Simulation summary

With r2SCAN, we obtain for the (11-23) surface of Sr2Mg2Cu3Zn12 (space group R-3m) a surface energy σ of 1.0 J/m^2. With r2SCAN, we obtain for the (211) surface of NiHg (space group Pm-3m) (no spin) a surface energy σ of 1.1 J/m^2. Calculations on a (103)-oriented Sn2Sb surface (space group I4_1/amd) with r²SCAN+rVV10 (remark: perhaps lowered by a distortion) yield a surface energy σ of 0.5 J/m^2. Calculations on a (100)-oriented ZnN2O2F4 surface (space group Pmmn) with r²SCAN+rVV10 yield a surface energy σ of 0.2 J/m^2. With r2SCAN, we obtain for the (110) surface of chalcopyrite ZnSnN2 (space group I-42d) a surface energy σ of 1.7 J/m^2. With r2SCAN, we obtain for a (001)-oriented Fe2Ca5N4 surface (space group P4/ncc) a surface energy σ of 0.8 J/m^2. Calculations on a (011)-oriented V2Bi24O41 surface (space group P222) with r2SCAN yield a surface energy σ of 0.6 J/m^2. With r2SCAN, we obtain for a (118)-oriented Pt7HoGe2 surface (space group I4/mmm) a surface energy σ of 1.5 J/m^2.